First-principles data

1. sapphire (Al2O3), point defect V_O (q = 0): hybrid DFT (HSE06) vacancy formation energy of the most electronegative element 7.13 eV, change in net magnetic moment per vacancy 0.00 Bohr magnetons